Computed values

Q: What does PET-OMat-S+D3(BJ) (machine-learned potential) give for GaIn3N4 (P-43m) (under biaxial strain of +3.6% in the (110) plane)?
A: The ΔE vs. the undeformed cell is 30.65 meV per atom and the half-trace of the in-plane stress tensor (compression negative) is 9.039 GPa.

Task: estimate the vdW-DF-cx result for SnIn3Ag3Sb (Pmm2).
Answer: calculated electronic band gap 0.0 eV

Q: What does rev-vdW-DF2 give for SnCuO2 (P4mm) (external pressure of 2 GPa)?
A: The mean density of states in a window of roughly ±0.2 eV centred on EF is 0.452 states/eV per atom and the Fermi velocity averaged over the Fermi surface is 3.355 10⁵ m/s.

Task: estimate the DFT (PBEsol) result for RhSc (Pm-3m) (same cell size and shape as YRh).
Answer: mean density of states in a window of roughly ±0.2 eV centred on EF 0.510 states/eV per atom, G_VRH 32.35 GPa, Hill Young's modulus EH 82.97 GPa, second-order elastic constant C11 114.2 GPa, second-order elastic constant C12 38.27 GPa and second-order elastic constant C44 29.05 GPa

Task: estimate the r2SCAN meta-GGA result for TaY3O7 (Cmme).
Answer: calculated direct gap Eg,dir 2.581 eV

Q: What does GLLB-SC give for GeSiN2O (Cc) (uniaxial strain ∥ [010]: -2%)?
A: The electron effective mass m* is 0.44 m_e.

Q: What does DFT-LDA give for WMoSe4 (P-6m2)?
A: The volume per atom is 19 Å³/atom.

Q: What does MS2 give for Al4Ni3Co (R3)?
A: The mean density of states in a window of roughly ±0.2 eV centred on EF is 0.635 states/eV per atom.

Q: What does r2SCAN meta-GGA give for GaAlIn6S8 (Amm2) (under biaxial strain of -1.2% in the (010) plane)?
A: The ΔE vs. the undeformed cell is 1.490 meV per atom and the half-trace of the in-plane stress tensor (compression negative) is -0.754 GPa.

Task: estimate the r²SCAN+D3(BJ) result for Ge4Si5C3 (P3m1) (external pressure of 2 GPa).
Answer: ΔV/V -1.955 %

Task: estimate the DFT (PBEsol) result for In2O (indium suboxide) (Pn-3m).
Answer: mean density of states in a window of roughly ±0.2 eV centred on EF 0.526 states/eV per atom and second-order elastic constant C44 -11.79 GPa

Q: What does DFT (PBEsol) give for PtCoGe2Si2 (R-3m) (same cell size and shape as CoNiGe2Si2)?
A: The mean density of states in a window of roughly ±0.2 eV centred on EF is 0.186 states/eV per atom.